Simulation summary

Task: estimate the r2SCAN+rVV10 result for Ba4SbAsI2 (P2/m).
Answer: magnitude of CQ(As) 22.7 MHz and frequency of the uppermost As NQR line 11.6 MHz

Q: What does r2SCAN+U give for LuTiO3 perovskite?
A: The magnitude of CQ(Ti) is 42.5 MHz and the frequency of the uppermost Ti NQR line is 8.75 MHz.

Task: estimate the DFT-r2SCAN result for RbBa(NH2)3 (C2/c).
Answer: magnitude of CQ(Ba) 75.4 MHz and frequency of the uppermost Ba NQR line 42.1 MHz

Task: estimate the DFT-r2SCAN result for ScHf2Ni4Ge2Si2 (Immm).
Answer: magnitude of CQ(Hf) 970 MHz, frequency of the uppermost Hf NQR line 198 MHz, main component Vzz of the EFG tensor at Ni 1.48 ×10²¹ V/m², asymmetry parameter of the electric field gradient at Ni 0.60, magnitude of CQ(Ni) 5.81 MHz and frequency of the uppermost Ni NQR line 3.08 MHz

Q: What does DFT-r2SCAN give for SrMg2Pt2 (I4/mmm)?
A: The magnitude of CQ(Mg) is 1.98 MHz and the frequency of the uppermost Mg NQR line is 0.593 MHz.

Task: estimate the DFT-r2SCAN result for Ca2Ta2O6F (Fd-3m).
Answer: magnitude of CQ(Ta) 1407 MHz, frequency of the uppermost Ta NQR line 302 MHz, main component Vzz of the EFG tensor at O -0.72 ×10²¹ V/m², asymmetry parameter of the electric field gradient at O 0.81, magnitude of CQ(O) 0.446 MHz and frequency of the uppermost O NQR line 0.122 MHz

Q: What does DFT-r2SCAN give for Ca4GaNbO8 (P21/c)?
A: The magnitude of CQ(Nb) is 25.4 MHz and the frequency of the uppermost Nb NQR line is 3.98 MHz.

Task: estimate the DFT-r2SCAN result for LiNiPaS3 (P2_1/m).
Answer: magnitude of CQ(Ni) 13.1 MHz and frequency of the uppermost Ni NQR line 6.77 MHz